| crystal | space group | case | functional | remark | result | observed |
|---|---|---|---|---|---|---|
| MgIn3 | #221 | - | r²SCAN | - | cell parameter a 4.5981 angstrom | a = 4.6 Å (L1_2 (AuCu3 type)) |
| Yb-doped wurtzite AlN with Yb on 4.17% of cation sites | - | stress-free, single Al46Yb2N48 special quasirandom structure, lowest-barrier path found without constraints for polarization reversal in 48 formula units | GGA-PBEsol | not checked against measurements | ferroelectric switching energy barrier 83.6 meV per formula unit | - |
| AlN(0001), with NH2 on three in four of the top Al atoms and NH3 on the rest | - | reaction N-H* + Ru(cymene)(chd) → N-Ru(cymene)(chd·H)* (Ru(cymene)(chd) = (1,3-cyclohexadiene)(p-cymene)ruthenium), 1.00 nm² cell, gas at 10 Pa | transition-state theory on optB88-vdW//r2SCAN+rVV10 | r2SCAN+rVV10 missed its lab check on sticking probabilities; a higher saddle may lie on the way; a lower path may exist; crowded by its periodic images; includes a surface proton's move; the polar slab has an unscreened field | base-10 logarithm of the reverse rate coefficient in s⁻¹ at 250 °C 5.3 | - |
| α-cristobalite SiO2(101) with 4.9 Q³ silanols/nm² | - | C atom (bonded to 3 H and N; one of 6 alike) of intact adsorbed Al(NMe2)3, surface coverage 0.61 nm⁻² | r2SCAN ΔSCF on r2SCAN+rVV10 geometries | its lab check passed, but had no case like this; at best metastable, as a reacted form is lower | C 1s core-level binding energy (CLBE, from the surface's pre-adsorption vacuum level, aligned to one measured peak) 290.84 eV | - |
| t-ZrO2 (P42/nmc) | - | polar-phase (111) in-plane lattice, ε∥ = 0%, this phase in its lowest-energy epitaxial orientation | r2SCAN+rVV10 | this method missed its lab check | direction-averaged clamped-strain static permittivity 49.1; static permittivity normal to the film at fixed strain, with its fourfold axis at about 55° to the film's normal 50.9; smallest eigenvalue of the static εr tensor at zero strain change 18.1; intermediate principal low-frequency dielectric constant at constant strain, ionic plus electronic 60.8; largest principal low-frequency dielectric constant, clamped (fixed strain) 68.3 | - |
| the gas-phase dissociative ionization e⁻ + AlH(tBu) → Al(tBu)⁺ + H + 2 e⁻ | - | - | CCSD(T)//ωB97X-D3(BJ) | not checked against measurements | 0 K thermochemical threshold energy 9.08 eV | - |
| β-Si3N4 | #176 | vanadium substituting for Si | HSE | this method missed its lab check on levels | zero-phonon line (ZPL) for electron capture at q = 0 3.07 eV; lattice relaxation energy for electron capture by the 0 charge state 0.84 eV; mean phonon energy of the q → q − 1 electron-capture transition with q = 0 114 meV; HR factor S, lower limit (e⁻ capture, charge state 0) 7.3; classical barrier for electron capture by multiphonon emission at a center of charge 0 1.49 eV; peak photon energy emitted if electron capture by the 0 charge state is radiative 2.23 eV | - |
| polar orthorhombic (Pca21) ZrO2 with Sc on 9.38% of the cation sites and V on 9.38% of the cation sites | - | stress-free, one quasi-random Zr26Sc3V3O64 cell, single domain, axis 1 the long one and 3 along the polarization as counted from fluorite | HSE | not checked against measurements | elastic modulus C44 70 GPa; elastic modulus C55 34 GPa; elastic modulus C66 46 GPa | - |
| the gas-phase ligand exchange TiCl4 + Al(N(CH3)2)3 → Ti(N(CH3)2)Cl3 + Al(N(CH3)2)2Cl | - | - | r2SCAN-D4//ωB97X-D3(BJ) | not checked against measurements | ΔH of reaction at 298 K -51.5 kJ mol⁻¹ | - |
| bare GaN(10-10) | - | Si atom (in ClH2Si; bonded to 2 H and Cl, and to N of the surface) of reacted SiH2Cl2 (split into ClH2Si (on Ga and N) and Cl (on Ga)), coverage 1.01 per nm² | r2SCAN on r2SCAN+rVV10 geometries | other products may be lower | Bader charge on Si in the ground state 2.74 e; final-state partial charge on Si from Bader analysis, including the charge of the core hole 2.04 e; Bader electrons gained by the adsorbate upon core-hole creation (overestimates the charge transfer) 0.45 | - |
| Al3Y | #194 | exactly stoichiometric | RPBE + transition-state theory with r2SCAN vibrations | the same calculation in r2SCAN missed its lab check on diffusion in compounds; a lower path may exist | local Arrhenius slope −kB ∂ln D/∂(1/T) at 300 °C for net-transport, non-tracer D of Y along c 4.42 eV; lg D of Y parallel to c at 100 °C, mass-transport diffusivity rather than tracer diffusivity, D in cm² s⁻¹ -57.5; lg D of Y parallel to c at 300 °C, mass-transport diffusivity rather than tracer diffusivity, D in cm² s⁻¹ -36.6; lg D of Y parallel to c at 400 °C, mass-transport diffusivity rather than tracer diffusivity, D in cm² s⁻¹ -30.8 | - |
| clean (110) facet of Mo | - | reaction Mo(NMe2)4 → C8H23MoN4* + H* (by C-H scission; Mo(NMe2)4 = tetrakis(dimethylamido)molybdenum) at a full inhibitor layer of (dimethylamino)trimethylsilane (bound by SiMe3(NMe2) → SiC5H14N* + ½ H2; 2.0 per nm²), 1.54 nm² periodic slab, gas held at 10 Pa | transition-state theory on optB88-vdW//r2SCAN+rVV10 | not checked against measurements; assumes that the H is carried off; with estimated vibrations | log10(r_net / s⁻¹) per site at 150 °C, competing reactions neglected -12.3; log10(r_net / s⁻¹) per site at 250 °C, competing reactions neglected -11.0; log10(r_net / s⁻¹) per site at 350 °C, competing reactions neglected -10.0 | - |
| the gas-phase dissociative electron attachment e⁻ + GaMe(vinyl) → Ga(vinyl)⁻ + CH3 | - | - | ωB97M-V//ωB97X-D3(BJ) | not checked against measurements | 0 K thermochemical threshold energy 1.36 eV | - |
| TiSi2 | #63 | bound O–vacancy pair, with the vacancy on the Ti site,, O coordinated by 3 Si, vacancy formation energy included, O referenced to O2 gas and removed Ti to elemental Ti | RPBE on rescaled r2SCAN geometries | not checked against measurements | solution energy without ZPE correction 1.35 eV; ZPE-corrected solution energy (ZPE from r2SCAN) 1.39 eV | - |
| gas-phase reaction e + SiH2F → SiHF + H⁺ + 2e | - | - | CCSD(T)//ωB97X-D3(BJ) | not checked against measurements | 0 K thermochemical threshold energy 16.05 eV | - |
| amorphous InGaZnO_x (In/Ga/Zn molar ratio 3/2/1) | - | O atom (bonded to 1 In, 2 Ga and 1 Zn at 1.90 to 2.29 Å), defect-free, melt-quenched sample 1 | r²SCAN | such values missed their lab check; a learned potential made the glass | NQCC C_Q for ¹⁷O 2.99 MHz; electric field gradient asymmetry parameter 0.27 | - |